Simulation summary

| Crystal | Space group | Functional | Result |
|---|---|---|---|
| Na2TiSe3 | C2/m | r²SCAN | dNN(Ti–Se) 2.57 angstrom; dNN(Na–Se) 2.82 angstrom |
| Pd5Sb | C2/m | r²SCAN | dNN(Pd–Sb) 2.60 angstrom |